## Y₃CuO₅ [R3̄]
r2SCAN meta-GGA results
ρ_calc: 4.35 g/cm^3
ΔE vs. competing phases: 125 meV/atom
E_coh: 6.57 eV atom⁻¹